First-principles data

Q: What does r2SCAN meta-GGA give for orthorhombic ZnCa2O3 (space group #71)?
A: The cell volume per atom is 12.5 Å^3/atom.

Q: What does GGA-PBEsol give for Rh2ZnIn (space group P4/mmm) (+1% biaxial strain in the (110) plane)?
A: The cell volume per atom is 14.8 Å^3/atom.